Computed values

ordered Mg0.5Cd0.5Cl2 (C2/m, monoclinic) by DFT (r2SCAN) => hole effective mass mh* harmonically averaged over directions 1.481 mₑ
Hf3S4Se2 (C2/m, monoclinic) by PBE+D3(BJ) (remark: doubtful) => hole effective mass mh* harmonically averaged over directions 0.275 mₑ
Al3As2P (Cmc2_1, orthorhombic) by DFT (PBE) => hole effective mass mh* harmonically averaged over directions 0.330 mₑ, Voigt–Reuss–Hill shear modulus 40.60 GPa, isotropic Young's modulus in the Voigt–Reuss–Hill (VRH) scheme 102.6 GPa, max. Γ phonon freq. (computed cell) 411.3 cm⁻¹, ΔE_mix vs. P63mc AlP and P63mc AlAs 2.638 meV/atom
SnPt3S8 (P-3m1), sheet, 2 layers by DFT-LDA => hole effective mass mh* harmonically averaged over directions 0.792 mₑ
Ge4SSe3 (Pm) by rVV10 => hole effective mass mh* harmonically averaged over directions 0.575 mₑ, Voigt–Reuss–Hill shear modulus 15.49 GPa, isotropic Young's modulus in the Voigt–Reuss–Hill (VRH) scheme 39.33 GPa, VRH Poisson's ratio 0.269
MgZn3Se4 (P-43m) by WC => hole effective mass mh* harmonically averaged over directions 0.268 mₑ, ΔE_mix vs. F-43m ZnSe and F-43m MgSe 13.32 meV/atom
Sc4AlInN6 (C2/m) by DFT (PBEsol) => hole effective mass mh* harmonically averaged over directions 0.479 mₑ, ΔE_mix vs. Immm Sc2InN3 and Immm Sc2AlN3 7.702 meV/atom
Be3ZnSSe3 (R3m, rhombohedral) by DFT (PBE) => hole effective mass mh* harmonically averaged over directions 0.402 mₑ, Voigt–Reuss–Hill shear modulus 46.16 GPa, isotropic Young's modulus in the Voigt–Reuss–Hill (VRH) scheme 114.6 GPa, elastic stiffness coefficient c11 141.9 GPa, elastic stiffness coefficient c12 42.56 GPa, elastic stiffness coefficient c13 36.01 GPa
ordered Cs2Na0.5Li0.5SbCl6 (I4/mmm, tetragonal) by PBE+rVV10L => hole effective mass mh* harmonically averaged over directions 0.344 mₑ
Ga2TeSe (P3m1) by PBE+D3(BJ) => hole effective mass mh* harmonically averaged over directions 0.118 mₑ
Ga3Al3Sb5P (Cm, monoclinic) by DFT (PBEsol) => hole effective mass mh* harmonically averaged over directions 0.112 mₑ, ΔE_mix vs. Cm GaAlP2 and Cm GaAlSb2 36.60 meV/atom
ordered GeS0.5Se0.5 (Pmc2_1, orthorhombic) by GLLB-SC => hole effective mass mh* harmonically averaged over directions 1.590 mₑ
ZrPtS2Se2 (Pm, monoclinic) by DFT (r2SCAN) => hole effective mass mh* harmonically averaged over directions 0.700 mₑ
MoSeTe (R3m, rhombohedral) by PBE+D3(BJ) => hole effective mass mh* harmonically averaged over directions 1.061 mₑ, Voigt–Reuss–Hill shear modulus 38.03 GPa, isotropic Young's modulus in the Voigt–Reuss–Hill (VRH) scheme 92.43 GPa, elastic stiffness coefficient c11 159.5 GPa, elastic stiffness coefficient c12 37.01 GPa
Li3Al2GaO6 (C2/m, monoclinic) by DFT-LDA => hole effective mass mh* harmonically averaged over directions 1.294 mₑ
SnPtS2Se2 (P2/m, monoclinic) by PBE+D3(BJ) (remark: doubtful: the gap is so narrow that the bands may be inverted) => hole effective mass mh* harmonically averaged over directions 0.278 mₑ
BiSb5Se2Te7 (Cm, monoclinic), free-standing 2D crystal, 2 layers by r2SCAN+D3(BJ) => hole effective mass mh* harmonically averaged over directions 1.089 mₑ
ordered AgBr0.25Cl0.25I0.5 (I4mm, tetragonal) by PBEsol+D3(BJ) => hole effective mass mh* harmonically averaged over directions 0.465 mₑ
ordered In0.375Al0.5Ga0.125As (Amm2, orthorhombic) by DFT-LDA => hole effective mass mh* harmonically averaged over directions 0.128 mₑ, ΔE_mix vs. Amm2 In3Ga5As8 and Amm2 In3Al5As8 -0.115 meV/atom
ordered YAl0.5In0.5N2 (Pmm2, orthorhombic) by DFT (r2SCAN) (remark: doubtful) => hole effective mass mh* harmonically averaged over directions 0.549 mₑ
AlInGa4N6 (Cmm2, orthorhombic) by DFT (r2SCAN) (remark: doubtful) => hole effective mass mh* harmonically averaged over directions 0.970 mₑ
SnGeSi4 (Cm, monoclinic) by AM05 (remark: doubtful: the gap is so narrow that the bands may be inverted) => hole effective mass mh* harmonically averaged over directions 0.161 mₑ
ordered GeS0.25Te0.25Se0.5 (Pm, monoclinic) by rev-vdW-DF2 => hole effective mass mh* harmonically averaged over directions 0.675 mₑ, Voigt–Reuss–Hill shear modulus 15.78 GPa, isotropic Young's modulus in the Voigt–Reuss–Hill (VRH) scheme 39.86 GPa, max. Γ phonon freq. (computed cell) 280.4 cm⁻¹, VRH Poisson's ratio 0.263
1T-HfSe2, free-standing 2D crystal, 1 layer by PBE+D3(BJ) (remark: doubtful) => hole effective mass mh* harmonically averaged over directions 0.175 mₑ